Simulation summary

ZnIn2GeN4 (No. 7), temperature: 600, bands: hse06, carriers: holes, doping: 19 by perturbation theory (r²SCAN) → electronic dielectric constant supplied to AMSET 6.8
Ta2Se9 (No. 2) by perturbation theory (r²SCAN) → electronic dielectric constant supplied to AMSET 8.9
ordered Mg0.5Hg0.5Te (No. 160) by perturbation theory (r²SCAN) → electronic dielectric constant supplied to AMSET 8.4
niningerite (magnesium sulphide) by perturbation theory (r²SCAN) → electronic dielectric constant supplied to AMSET 4.9
CuHg2AlS4 (No. 82) by perturbation theory (r²SCAN) → electronic dielectric constant supplied to AMSET 8.5
magnesium zirconate (No. 148), temperature: 900, bands: hse06, carriers: holes, doping: 19 by perturbation theory (r²SCAN) → electronic dielectric constant supplied to AMSET 3.9
Cu2Cd3(PO4)4 (No. 1) by perturbation theory (r²SCAN+U) → electronic dielectric constant supplied to AMSET 4.5
RbBiO2 (C2/c) by perturbation theory (r²SCAN) → electronic dielectric constant supplied to AMSET 3.8